Computed values

- Co<sub>7</sub>Pt (Fm-3m), Pd<sub>Pt</sub>, substitution level 1/4: DFT-r2SCAN cell parameter a 7.175 Å, mean distance between the dopant and its 12 nearest neighbours 2.535 Å, relative change in volume per atom -0.247 %
- 6H-barium titanium oxide, Sc<sub>Ba</sub> (site 1 of 2), substitution level 1/6: DFT-PBEsol cell parameter a 5.719 Å, unit cell dimension c 13.73 Å, relative change in volume per atom -1.194 %
- CaLaCo4Ge4 (P4/mmm): DFT-r2SCAN cell parameter a 3.977 Å, unit cell dimension c 10.43 Å, D<sub>calc</sub> 7.099 g cm⁻³, mean distance to the closest neighbouring atom 2.483 Å, shortest interatomic distance d<sub>min</sub> 2.313 Å
- CoPtNi2Si2 (P4mm): DFT-r2SCAN cell parameter a 3.457 Å, unit cell dimension c 5.965 Å, D<sub>calc</sub> 9.960 g cm⁻³, mean distance to the closest neighbouring atom 2.276 Å, average bond length from Si to its 9 closest atoms 2.400 Å